First-principles data

| formula | symmetry | case | theory | remark | result | experimental value |
|---|---|---|---|---|---|---|
| tetragonal K3In2Br5 | I4/mmm, tetragonal | neutral In_{K} defect (site 1 of 2), 30-atom host supercell, chemical potentials taken from the elemental phases | DFT-r2SCAN | - | defect formation enthalpy ΔHf 2.59 eV | - |
| tetragonal Hf2ZrIr9 | P4/mmm, tetragonal | Ta_{Hf} defect, substituted fraction x = 1/4 | DFT-r2SCAN | - | density of states within about 0.4 eV of the Fermi energy 0.638 states/eV per atom | - |
| trigonal Hg3SeTe2 | P3m1, trigonal | I_{Te} defect (site 3 of 4), substituted fraction x = 1/16 | DFT-r2SCAN | - | substitution energy E_sub -0.19 eV | - |
| orthorhombic Ca4PdN2 | Cmcm, orthorhombic | Ba_{Ca} defect (4-fold site), substituted fraction x = 1/16 | DFT-r2SCAN | - | substitution energy E_sub 0.70 eV | - |
| orthorhombic La4Pt3Zn | Pmm2, orthorhombic | Hg_{Zn} defect, substituted fraction x = 1/4 | vdW-DF3-opt1 | - | density of states within about 0.4 eV of the Fermi energy 0.803 states/eV per atom | - |
| monoclinic La3NTe3 | C2/m, monoclinic | P_{Te} defect (next to 5 La and 1 Te), 16.7% P substitution | AM05+SOC | - | total spin moment per cell 0.993 μB; highest spin magnetic moment among all atomic sites 0.181 μB; maximum on-site orbital magnetic moment (absolute value) 0.010 μB | - |
| tetragonal ordered TiNi6Al0.5Ga0.5 | I4/mmm, tetragonal | - | DFT-PBEsol | - | incompressibility 212 GPa | - |
| tetragonal potassium monouranate | I4/mmm, tetragonal | neutral V_{U} defect, 35-atom host supercell, chemical potentials taken from the elemental phases | DFT-PBEsol | - | defect formation enthalpy ΔHf 20.60 eV | - |
| (11-20) trigonal NiPt surface | P3m1, trigonal | slab thickness = 8.0 Å | DFT-PBEsol | - | density of states within about 0.2 eV of the Fermi energy 1.736 states/eV per atom; DOS spin polarization near EF -55.74 %; highest spin magnetic moment among all atomic sites 0.933 μB | - |
| (11-20) rhombohedral ordered Ba0.5Sr0.5Cl2 surface | R-3m, rhombohedral | slab thickness = 10.0 Å | DFT-HSE06 | - | computed bandgap energy 5.93 eV | - |
| monoclinic YTlP2Se6 | P2_1, monoclinic | neutral V_{Se} defect (site 5 of 6), 40-atom simulation cell | DSH | - | computed largest eigenvalue gap in the neighborhood of the Fermi level 2.468 eV; computed ε(lowest unoccupied) − ε(highest occupied) 2.468 eV | - |
| natisite-type Na2TiGeO5 | - | - | DFT-r2SCAN | - | a-axis length 6.643 Å; c-axis lattice parameter 5.143 Å | a = 6.67, c = 5.16 Å (single crystal, X-ray diffraction) |
| (1 0 1) tetragonal Ca4AlSn3 surface | I4/mcm, tetragonal | slab thickness = 8.0 Å | DFT-PBEsol | - | surface energy 0.88 J/m^2 | - |
| trigonal Mg2NiO3 | P-3m1, trigonal | - | MS-PBEl | - | magnetic moment per atom 0.33 Bohr magnetons per atom | - |
| LaYRu2Si2 | P4mm | Gd substituting for Y, 1 in 4 | HSEsol | - | density of states within about 0.4 eV of the Fermi energy 0.499 states/eV per atom; DOS spin polarization near EF -0.66 %; total spin moment per cell 7.479 μB; highest spin magnetic moment among all atomic sites 7.145 μB | - |
| MAX-phase Ti2GaC | - | - | OFR2 | - | density of states within about 0.4 eV of the Fermi energy 0.381 states/eV per atom | - |
| Hg2Zn3Se4Te | R3m | - | MS-B86bl | doubtful: it includes the strain energy of another functional's geometry | heat of formation -0.38 eV/atom | - |
| (0 0 1) alpha-digallium tetrabromide surface | - | slab thickness = 15.0 Å | SevenNet-0 (machine-learned potential) | - | surface energy 0.00 J/m^2 | - |
| cubic VMnRuZn | F-43m, cubic | Pd_{Ru} defect, substituted fraction x = 1/8 | SevenNet-0 (machine-learned potential) | - | substitution energy E_sub -0.20 eV | - |
| ScPtAgIn | F-43m | (110) surface, 4.7 Å film | DFT-HSE06 | - | computed bandgap energy 0.00 eV | - |
| trigonal Hf2ZrSeTe5 | P3m1, trigonal | Bi_{Hf} defect (next to 6 Te), substituted fraction x = 1/8 | PET-OMAD-S (machine-learned potential) | doubtful: it includes the strain energy of another functional's geometry | substitution energy E_sub 2.81 eV | - |
| Bi3Sb3S4Te5 | P1 | Mg substituting for Bi (next to 3 S and 3 Te), 1 in 6 | PET-OMat-S+D3(BJ) (machine-learned potential) | - | substitution energy E_sub -1.51 eV | - |
| (1 1 0) tetragonal Ca3Mg4Sc surface | P4/mmm, tetragonal | slab thickness = 5.3 Å | r2SCAN+D3(BJ) | doubtful | density of states within about 0.2 eV of the Fermi energy 0.980 states/eV per atom | - |
| trigonal VW4CN4 | P3m1, trigonal | As_{N} defect (site 4 of 4), substituted fraction x = 1/16 | PBEsol+DMFT | - | maximum dynamically screened moment of a d shell in the paramagnetic state 0.114 μB; maximum equal-time d-shell moment 1.713 μB | - |